{"formula": "hexagonal KCaCO3F(11-20)", "sg": "P-6m2", "case": "12.9 Å thick layer", "xc": "vdW-DF-cx", "calculated electronic band gap [eV]": 4.4}
{"formula": "orthorhombic InGa2PSb2", "sg": "Imm2", "case": "neutral antimony-on-gallium antisite defect (SbGa) (next to 2 P and 2 Sb), 30-site supercell, all Δμ = 0 relative to the elemental phases", "xc": "DFT-PBEsol", "formation enthalpy [eV]": 1.1}